Task: estimate the r2SCAN result for O vacancy with added N near the amorphous SiO2/amorphous InGaZnO4 interface (model 2) (6.6 angstroms inside the InGaZnO4 (amorphous) from interface 1) (remark: one site in one model; a metastable level in HSE06; the glass itself may hold the carrier; the defect moves or rebonds away from this site; includes a wider rearrangement of the stack; an unsure charge correction; the same calculation in HSE06 missed its lab check).
Answer: Et − Ev (+4/+3), a-InGaZnO4 1.33 eV

Q: What does TASK give for Ga-site Sn with added F close to the a-HfO2/a-InGaZnO4 interface (1.1 angstroms inside the InGaZnO4 (amorphous) from interface 1) (remark: one site in one model; a metastable level in HSE06; the glass itself may hold the carrier; includes a wider rearrangement of the stack; the same calculation in HSE06 missed its lab check)?
A: The Et − Ev (+1/0), a-InGaZnO4 is 0.65 eV.